At the HISS level, the (100) surface of GaAl4N2P3 [I-4m2] (7.2 Å film) (remark: doubtful: it includes the strain energy of another functional's geometry) shows a surface formation energy of 0.93 J m⁻².